Compound & Space group & Theory & Remark & Alloy formation enthalpy from the P21/m parent compounds NiTi and PdTi [meV atom⁻¹] \\
\hline
Ni3PdTi4 & Cm & r2SCAN & doubtful: it includes the strain energy of another functional's geometry & 50.37 \\